First-principles data

Q: What does HSEsol give for the (10-10) surface of ScOsGe (P-62m) (6.0 Å film)?
A: The DOS within ~0.2 eV of EF is 0.573 states/eV per atom.

Q: What does DFT (PBEsol) give for a (001)-oriented film of AgRu5Y6 (thickness ≈ 7 Å, indexed as {110} in the underlying cubic cell)?
A: The DOS within ~0.2 eV of EF is 1.196 states/eV per atom.

Task: estimate the hybrid DFT (HSE06) result for the (311) surface of L12 NbRu3 (Pm-3m) (4.6 Å film).
Answer: DOS within ~0.2 eV of EF 0.794 states/eV per atom

Task: estimate the DFT (PBEsol) result for the Sn3CuNi3 (010) surface (Cm) (8.1 Å thick film).
Answer: DOS within ~0.2 eV of EF 0.630 states/eV per atom

Task: estimate the DFT (r2SCAN) result for the Co2Fe3Mn2 (110) surface (C2/m) (3.8 Å thick film).
Answer: DOS within ~0.2 eV of EF 0.723 states/eV per atom, near-EF spin polarization -57.47 % and maximum atom-resolved spin moment 3.923 μ_B

Task: estimate the DFT (r2SCAN) result for the GaZnAg (11-20) surface (P3m1) (7.3 Å thick film).
Answer: DOS within ~0.2 eV of EF 0.378 states/eV per atom

Q: What does optB88-vdW give for the NbTiCAs (11-20) surface (P-6m2) (8.1 Å thick film)?
A: The DOS within ~0.2 eV of EF is 0.487 states/eV per atom.

Q: What does DFT (r2SCAN) give for the PdIr4Nb5 (110) surface (P4/mmm) (8.0 Å thick film)?
A: The DOS within ~0.2 eV of EF is 0.857 states/eV per atom.